- amorphous InGaZnO4 of low density (5.53 g/cm³), O atom (bonded to 3 In and 1 Zn; 3.25 Å from the defect) at an O vacancy holding two H (charge +2; as one H on metal and a hydroxyl; the missing O was bonded to 3 In and 1 Ga; nearest metals Ga at 1.9 Å, In at 2.3 Å, In at 2.4 Å, In at 2.6 Å and In at 3.5 Å): r2SCAN (remark: not checked against measurements; a learned potential made the glass; includes a lasting rearrangement of the glass; without the cell's charged background, about 0.2 eV higher per unit of positive charge; with the core hole its sign may differ) O 1s BE shift (initial state only) vs. mean O BE of the defect-free film -0.28 eV, change in the atom's initial-state O 1s binding energy on introducing the defect 0.06 eV